First-principles data

formula & space group & theory & calculated min. direct gap [eV] \\
\hline
rhombohedral AlIn$_3$SbAs$_3$ & R3m & HSE06 & 0.576 \\